compound; space group; case; method; result
Au3Zn2Al; Cmmm; at 2.5 GPa; PBEsol; atomic volume 15.2 Å^3/atom
half-Heusler MgAuSn; -; -; AM05+SOC; "average DOS within approximately ±0.2 eV of the Fermi level 0.340 states/eV per atom; mean Fermi velocity ⟨vF⟩ 9.540 10⁵ m/s"